Simulation summary

According to r2SCAN + spin-orbit coupling, holes in antifluorite dipotassium hexachloroplatinate (Fm-3m, No. 225) has a Seebeck coefficient at 300 K (doping 1e+18 per cm³) of 726 μV/K, a Seebeck coefficient at 300 K (doping 1e+19 per cm³) of 528 μV/K, a Seebeck coefficient at 300 K (doping 1e+20 per cm³) of 330 μV/K and a Seebeck coefficient at 300 K (doping 1e+21 per cm³) of 138 μV/K.
According to r²SCAN, gugiaite (Ca2BeSi2O7) has a strongest infrared line of 456 cm-1, a strongest infrared line's intensity of 1288 km/mol, a total infrared intensity of 8284 km/mol and a highest polar longitudinal frequency of 1107 cm-1.